Relaxed structures from a DFT study of Ni at the Σ7 (321)[-111] symmetric tilt grain boundary in fcc Cu

They can include metastable forms and reference structures, such as a clean host or a free molecule. Learned potentials proposed many of the starting structures, and made any amorphous part.

A bicrystal and its third vector (Cu199Ni), relaxed in r2SCAN:
200
Lattice="8.2576 -3.8621 -0.0001 8.2576 7.7243 0.0005 0.0002 0.0012 24.451" pbc="T T T"
Cu 5.226 -0.89 0.665
Cu 11.419 -0.888 0.665
Cu 9.354 2.973 0.665
Cu 15.548 2.971 0.665
Cu 3.287 0.567 1.048
Cu 9.479 0.566 1.049
Cu 7.415 4.427 1.052
Cu 13.609 4.428 1.051
Cu 9.481 -2.144 1.673
Cu 7.416 1.719 1.674
Cu 13.61 1.717 1.674
Cu 11.546 5.579 1.674
Cu 7.42 -0.759 1.848
Cu 5.355 3.103 1.848
Cu 11.549 3.103 1.847
Cu 9.485 6.966 1.847
Cu 7.419 -3.169 2.509
Cu 5.354 0.694 2.509
Cu 11.547 0.694 2.51
Cu 9.483 4.556 2.509
Cu 5.375 -1.772 3.016
Cu 3.311 2.09 3.016
Cu 9.504 2.09 3.016
Cu 7.44 5.953 3.017
Cu 3.275 -0.403 3.426
Cu 9.469 -0.403 3.427
Cu 7.405 3.459 3.429
Cu 13.598 3.458 3.428
Cu 1.224 0.929 3.959
Cu 7.418 0.929 3.96
Cu 5.353 4.791 3.96
Cu 11.546 4.791 3.96
Cu 7.427 -1.524 4.394
Cu 5.362 2.339 4.394
Cu 11.555 2.339 4.395
Cu 9.491 6.201 4.394
Cu 5.346 -0.136 4.903
Cu 11.539 -0.136 4.904
Cu 9.475 3.726 4.903
Cu 15.668 3.727 4.904
Cu 3.289 1.236 5.385
Cu 9.482 1.236 5.385
Cu 7.418 5.099 5.385
Cu 13.611 5.098 5.385
Cu 3.286 -1.248 5.831
Cu 9.479 -1.249 5.832
Cu 7.415 2.613 5.832
Cu 13.608 2.614 5.832
Cu 1.225 0.117 6.331
Cu 7.418 0.117 6.332
Cu 5.354 3.979 6.332
Cu 11.547 3.98 6.333
Cu 7.411 -2.352 6.821
Cu 5.346 1.51 6.819
Cu 11.54 1.51 6.82
Cu 9.475 5.372 6.819
Cu 5.351 -0.957 7.283
Cu 3.287 2.905 7.285
Cu 9.48 2.905 7.284
Cu 7.416 6.768 7.285
Cu 3.289 0.398 7.776
Cu 9.482 0.398 7.775
Cu 7.418 4.261 7.774
Cu 13.61 4.26 7.776
Cu 9.474 -2.091 8.209
Cu 7.41 1.772 8.209
Cu 13.602 1.772 8.207
Cu 11.537 5.635 8.209
Cu 7.419 -0.719 8.735
Cu 5.354 3.143 8.734
Cu 11.547 3.142 8.734
Cu 9.482 7.005 8.734
Cu 7.391 -3.154 9.277
Cu 5.327 0.708 9.273
Cu 11.521 0.707 9.274
Cu 9.455 4.568 9.275
Cu 5.362 -1.761 9.622
Cu 3.298 2.1 9.625
Cu 9.491 2.1 9.625
Cu 7.427 5.962 9.624
Cu 3.278 -0.493 10.158
Cu 9.474 -0.495 10.153
Cu 7.407 3.367 10.155
Cu 13.601 3.366 10.156
Cu 1.209 0.922 10.549
Cu 7.402 0.924 10.546
Cu 5.338 4.786 10.544
Cu 11.532 4.784 10.543
Cu 7.523 -1.467 11.425
Cu 5.456 2.391 11.426
Cu 11.649 2.391 11.431
Cu 9.585 6.251 11.42
Cu 5.298 -0.185 11.702
Cu 11.497 -0.184 11.704
Cu 9.429 3.674 11.704
Cu 15.626 3.679 11.706
Cu 3.313 1.239 11.82
Cu 9.504 1.229 11.818
Cu 7.441 5.098 11.816
Cu 13.637 5.099 11.813
Cu 9.221 -2.958 12.903
Cu 7.156 0.89 12.894
Cu 5.097 4.76 12.893
Cu 11.288 4.756 12.89
Cu 2.902 -0.563 13.272
Cu 9.094 -0.56 13.296
Cu 7.034 3.299 13.275
Cu 13.234 3.307 13.277
Cu 4.971 -1.712 13.897
Cu 2.89 2.148 13.904
Cu 9.096 2.149 13.901
Cu 7.037 6.016 13.9
Cu 7.041 -3.093 14.087
Cu 4.96 0.762 14.075
Cu 11.159 0.766 14.073
Cu 9.093 4.631 14.075
Cu 7.04 -0.695 14.74
Cu 4.96 3.173 14.732
Cu 11.159 3.175 14.733
Cu 9.093 7.051 14.74
Ni 9.075 -2.084 15.242
Cu 7.006 1.775 15.242
Cu 13.202 1.778 15.241
Cu 11.138 5.642 15.24
Cu 2.902 0.415 15.652
Cu 9.106 0.4 15.654
Cu 7.041 4.27 15.65
Cu 13.237 4.273 15.653
Cu 4.963 -0.92 16.182
Cu 11.146 -0.93 16.182
Cu 9.093 2.938 16.184
Cu 15.285 2.937 16.186
Cu 7.031 -2.333 16.61
Cu 4.952 1.53 16.617
Cu 11.147 1.528 16.615
Cu 9.083 5.394 16.615
Cu 7.032 0.142 17.129
Cu 0.841 0.151 17.12
Cu 4.966 4.002 17.125
Cu 11.164 4.005 17.126
Cu 2.898 -1.228 17.607
Cu 9.09 -1.232 17.599
Cu 7.027 2.632 17.608
Cu 13.22 2.633 17.608
Cu 2.901 1.255 18.057
Cu 9.094 1.254 18.054
Cu 7.03 5.115 18.054
Cu 13.228 5.119 18.051
Cu 4.962 -0.11 18.555
Cu 11.154 -0.112 18.553
Cu 9.091 3.753 18.554
Cu 15.285 3.752 18.553
Cu 7.034 -1.503 19.041
Cu 4.97 2.359 19.043
Cu 11.164 2.359 19.041
Cu 9.099 6.223 19.039
Cu 9.094 -2.898 19.505
Cu 7.03 0.963 19.508
Cu 13.222 0.963 19.507
Cu 11.159 4.827 19.506
Cu 2.899 -0.391 19.998
Cu 9.092 -0.393 19.995
Cu 7.027 3.471 19.998
Cu 13.221 3.471 19.996
Cu 4.973 -1.765 20.43
Cu 2.908 2.097 20.431
Cu 9.102 2.097 20.43
Cu 7.037 5.959 20.429
Cu 7.028 -3.136 20.955
Cu 4.964 0.727 20.959
Cu 11.157 0.726 20.957
Cu 9.092 4.589 20.955
Cu 7.054 -0.7 21.498
Cu 4.99 3.162 21.498
Cu 11.184 3.162 21.497
Cu 9.119 7.024 21.497
Cu 9.084 -2.093 21.846
Cu 7.02 1.77 21.847
Cu 13.212 1.769 21.847
Cu 11.147 5.631 21.847
Cu 2.909 0.502 22.379
Cu 9.103 0.502 22.377
Cu 7.039 4.364 22.377
Cu 13.231 4.363 22.377
Cu 4.977 -0.917 22.767
Cu 11.172 -0.916 22.768
Cu 9.108 2.946 22.767
Cu 15.301 2.946 22.767
Cu 6.924 -2.383 23.645
Cu 4.862 1.479 23.645
Cu 11.054 1.478 23.649
Cu 8.988 5.34 23.649
Cu 0.887 0.193 23.926
Cu 7.081 0.194 23.926
Cu 5.018 4.056 23.926
Cu 11.21 4.055 23.925
Cu 2.875 -1.229 24.04
Cu 9.069 -1.229 24.04
Cu 7.006 2.634 24.04
Cu 13.198 2.634 24.041

A bicrystal and its third vector (Cu49Ni), relaxed in r2SCAN:
50
Lattice="4.1288 3.8621 0.0007 -2.0644 3.8621 0.0002 0.0019 0.0024 24.4062" pbc="T T T"
Cu 1.103 6.818 0.661
Cu 1.233 4.415 1.046
Cu 1.236 1.705 1.668
Cu -0.826 3.091 1.839
Cu 3.303 4.543 2.502
Cu 1.259 5.942 3.01
Cu 1.223 3.449 3.42
Cu -0.828 4.782 3.954
Cu -0.819 2.332 4.386
Cu 3.293 3.719 4.895
Cu 1.235 5.093 5.378
Cu 1.232 2.609 5.823
Cu -0.831 3.976 6.324
Cu 3.291 5.369 6.81
Cu 1.232 6.767 7.274
Cu 1.233 4.259 7.765
Cu 1.224 1.772 8.2
Cu -0.83 3.145 8.723
Cu 3.269 4.573 9.264
Cu 1.239 5.968 9.61
Cu 1.222 3.372 10.149
Cu -0.848 4.788 10.535
Cu -0.73 2.398 11.414
Cu 3.251 3.689 11.692
Cu 1.258 5.107 11.801
Cu 0.976 0.917 12.886
Cu 0.849 3.315 13.27
Cu 0.84 6.026 13.882
Cu 2.918 4.647 14.062
Cu -1.217 3.193 14.713
Ni 0.824 1.79 15.212
Cu 0.841 4.279 15.622
Cu 2.888 2.944 16.151
Cu 2.897 5.403 16.572
Cu -1.229 4.022 17.083
Cu 0.829 2.64 17.561
Cu 0.837 5.125 18.014
Cu 2.895 3.758 18.513
Cu -1.225 2.367 18.997
Cu 0.835 0.968 19.462
Cu 0.833 3.472 19.952
Cu 0.844 5.961 20.387
Cu 2.898 4.588 20.913
Cu -1.202 3.161 21.451
Cu 0.827 1.767 21.799
Cu 0.844 4.359 22.334
Cu 2.913 2.942 22.72
Cu 2.798 5.338 23.596
Cu -1.177 4.049 23.876
Cu 0.811 2.625 23.994
